{"formula": "diamond (C)", "case": "Os at a substitutional site (OsC), charge state 0", "xc": "r²SCAN", "remark": "such values missed their lab check; one k-point can split like atoms by about 0.3 eV", "mean initial-state C 1s binding energy shift of 4 atoms at 1.8 Å from the defect centre, relative to the pristine crystal [eV]": -0.93, "mean initial-state C 1s binding energy shift of 11 atoms at 2.6 Å from the defect centre, relative to the pristine crystal [eV]": -0.02, "mean initial-state C 1s binding energy shift of 4 atoms at 3.0 Å from the defect centre, relative to the pristine crystal [eV]": 0.12}